DFT results

At the MACE-MPA-0 (machine-learned potential) level, GePb2SiC3Sn (space group Pmm2) shows a S-wave velocity of the polycrystalline material of 2.138 km/s and an elastic Debye temperature θ_D of 269.1 K.

According to PET-OMAD-S (machine-learned potential), HfSc2N3 (space group Immm) has a S-wave velocity of the polycrystalline material of 4.785 km/s and an elastic Debye temperature θ_D of 701.9 K.

At the SevenNet-0 (machine-learned potential) level, InGaPAs (space group I2_12_12_1) shows a S-wave velocity of the polycrystalline material of 2.275 km/s and an elastic Debye temperature θ_D of 259.9 K.

According to MACE-MPA-0 (machine-learned potential), Al3InS6 (space group R3) has a S-wave velocity of the polycrystalline material of 3.336 km/s and an elastic Debye temperature θ_D of 418.5 K.